TiMo3C2P2 (P3m1) was studied in HSE06, where its electronic density of states near the Fermi level (within about 0.2 eV) equals 0.359 states/eV per atom, its Voigt–Reuss–Hill shear modulus equals 106.5 GPa, its Young's modulus (Voigt–Reuss–Hill average) equals 279.4 GPa, its stiffness matrix element C11 equals 341.2 GPa, its stiffness matrix element C12 equals 153.2 GPa and its stiffness matrix element C13 equals 223.8 GPa. VMo3N4 (P-6m2) (+3.6% shear deformation between [0001] and [1-100]) was studied in SOGGA11, where its electronic density of states near the Fermi level (within about 0.2 eV) equals 0.370 states/eV per atom. AgPtCu4 (F-43m) was studied in HSE06, where its electronic density of states near the Fermi level (within about 0.2 eV) equals 0.297 states/eV per atom. Within PBEsol, MnZn2CoSe4 (P-42m) (+1.5% uniaxial strain along [001], other dimensions held) (remark: doubtful) is found to have an electronic density of states near the Fermi level (within about 0.2 eV) of 0.569 states/eV per atom, a spin polarisation in the vicinity of the Fermi level of 100 %, a highest spin magnetic moment among all atomic sites of 3.392 μB, a strain energy of 0.843 meV atom⁻¹ and a uniaxial tensile stress (negative in compression) of 0.615 GPa. WCr2 (Fd-3m) was studied in r2SCAN+SOC, where its electronic density of states near the Fermi level (within about 0.2 eV) equals 1.221 states/eV per atom. HfTiTa4 (F-43m) was studied in HSE06, where its electronic density of states near the Fermi level (within about 0.2 eV) equals 2.012 states/eV per atom. Within HSE06, SrAg2SnSi (I4mm) is found to have an electronic density of states near the Fermi level (within about 0.2 eV) of 0.284 states/eV per atom. RuCu (P4/mmm) was studied in rSCAN, where its electronic density of states near the Fermi level (within about 0.2 eV) equals 1.264 states/eV per atom and its Fermi velocity averaged over the Fermi surface equals 4.003 10⁵ m/s. Within optB88-vdW, YTi3 (P63/mmc) (fixed YZr3 cell) is found to have an electronic density of states near the Fermi level (within about 0.2 eV) of 1.837 states/eV per atom. Ba2ZnCd (Fm-3m) was studied in r²SCAN, where its electronic density of states near the Fermi level (within about 0.2 eV) equals 0.731 states/eV per atom and its Fermi velocity averaged over the Fermi surface equals 5.042 10⁵ m/s. Within LDA, Hf3SiC (Cmcm) is found to have an electronic density of states near the Fermi level (within about 0.2 eV) of 0.542 states/eV per atom. ZrW2S2Se4 (C2) was studied in rVV10, where its electronic density of states near the Fermi level (within about 0.2 eV) equals 0.683 states/eV per atom. LaCoCu2 (R3m) was studied in r²SCAN, where its electronic density of states near the Fermi level (within about 0.2 eV) equals 0.831 states/eV per atom and its Fermi velocity averaged over the Fermi surface equals 3.217 10⁵ m/s. Within rMS-RPBEl, Ba2NbS2Se2 (I4/mmm) is found to have an electronic density of states near the Fermi level (within about 0.2 eV) of 0.551 states/eV per atom. Within MN12-SX, MgCd3 (Pm-3m) (fixed MgIn3 cell) is found to have an electronic density of states near the Fermi level (within about 0.2 eV) of 0.373 states/eV per atom and a Fermi velocity averaged over the Fermi surface of 13.24 10⁵ m/s. Ti2NbV2Fe (C2/m) (-4.5% biaxial strain in the (100) plane, other dimensions held) was studied in r2SCAN+rVV10 (remark: doubtful: the average over energy may be far from the value at the Fermi level itself, and can even change the other way), where its electronic density of states near the Fermi level (within about 0.2 eV) equals 0.742 states/eV per atom.